Calculated properties

[DFT (r2SCAN)] tantalum nitride (space group #189), Ir(N) defect (remark: not checked against measurements; may not be converged with the cell's size): E_sol(Ir) vs. bulk Ir and N2 = 8.23 eV
[r²SCAN+rVV10//rev-vdW-DF2] Ir(EtCp)(cod) adsorbed on Ir(100), cod: 1,5-cyclooctadiene (remark: the same calculation in rev-vdW-DF2 missed its lab check): adsorption energy ΔE_ads (exothermic negative) = -2.23 eV, E_f [reference phases: Ir(s), CH4(g), H2(g)] = 15.04 eV
[DFT (r2SCAN)] Hf0.5Zr0.5O2 (polar orthorhombic, No. 29) doped with Sr and Nb on 6.25% and 12.5% of the cation sites respectively, cell and ions relaxed to zero stress, single Hf13Zr13Nb4Sr2O64 SQS cell: ⟨ε^S⟩, static relative permittivity = 29.1, clamped static relative permittivity along a (long axis) = 22.7, low-frequency dielectric constant along [010], clamped cell = 33.4, εcc(0) at fixed strain, c being the polar axis = 31.1
[r²SCAN on HSE06 geometries] α-Al2O3 (space group R-3c), Y on Al's site next to Zn on Al's site, charge +1, spin 1, about C1 symmetry, nucleus: O with 3 Al at 1.89 to 2.11 Å, with the most spin: e²qQ/h for ¹⁷O = -9.96 MHz, spin density integrated over the atom's Voronoi cell = 0.626 electrons
[ωB97M-V/SMD//B3LYP-D4] intermediate in the aqueous cleavage of the Si-Br bond of Si(SiH3)3-Br (a cluster model of silicon after a halogen's etch) by water, 1 further explicit water, in pure water, associative path; at this point: adduct: Wiberg bond order between the central Si and the leaving Br = 0.40, IAO partial charge of the central Si = 0.28 e, q_IAO(leaving Br) = -0.60 e, Si-O Wiberg bond order (new bond) = 0.36
[DFT (r2SCAN)] scandium trialuminide (space group #221), L1_2 structure, at 4 GPa hydrostatic pressure, uniaxial tension along [111], other stresses relaxed, stress and strain measured from the pressurized state (remark: past the first instability in r2SCAN): dilatation at 32.5% applied strain in tension = 27.1 %
[hybrid DFT (HSE06)] Cl on O's site in amorphous In-Ga-Zn oxide (In:Ga:Zn = 1:3:6), at an O site originally bonded to Ga at 1.82 Å, Zn at 1.87 Å, Zn at 1.94 Å (remark: a learned potential made the glass; not checked against measurements; one site in one model): Fermi level, counted upwards from the conduction band minimum, at which the ion takes two electrons and parts into a neutral O vacancy and a distant ion (charge +1) = -0.29 eV
[r²SCAN on HSE06 geometries] B1 magnesium oxide, F(O)–Sc(Mg), charge 0, spin 1, about Cs symmetry, nucleus: O with 5 Mg at 2.05 to 2.11 Å and 1 Sc at 2.26 Å, 2.26 Å from the atom with the most spin (remark: the ground state is unsure): e²qQ/h for ¹⁷O = -0.38 MHz, spin density integrated over the atom's Voronoi cell = 0.033 electrons